DFT results

Compound	Space group	Method	Lattice parameter a [angstrom]	c-axis lattice parameter [angstrom]	Crystallographic density D_x [g cm⁻³]	Average nearest-neighbor distance [angstrom]	Shortest Sb–X distance (X in the first shell) [angstrom]	Maximum first-shell bond length around antimony [angstrom]
In5As2Sb3	R3m	DFT (PBE)	4.574	55.86	5.361	2.766	2.831	2.885